TASK on r2SCAN geometries gives rhombohedral (R3m) InGaZnO4 in which 4% of the Ga is replaced by Ge ([Ge] = 4.9×10²⁰ cm⁻³) (host crystal with unmixed Ga and Zn layers at its undoped r2SCAN lattice constants, regularly spaced neutral dopants, without spin-orbit effects) (remark: not checked against measurements) a Fermi energy E_F above the conduction-band minimum (CBM) of 0.715 eV.